Simulation summary

amorphous InGaZnO4 of low density (5.53 g/cm³), O atom (bonded to 1 In and 2 Zn; 2.68 Å from the defect) at interstitial H (charge +1; as a hydroxyl; nearest metals Zn at 2.4 Å, Zn at 2.4 Å, Zn at 2.4 Å, Ga at 2.4 Å and In at 2.7 Å)
functional: r2SCAN
remark: not checked against measurements; a learned potential made the glass; without the cell's charged background, about 0.2 eV higher per unit of positive charge; with the core hole its sign may differ
initial-state oxygen 1s core-electron binding energy minus its mean value in the film without defects: -0.44 eV
O 1s binding energy shift in the initial-state approximation, relative to the same atom without the defect: 0.27 eV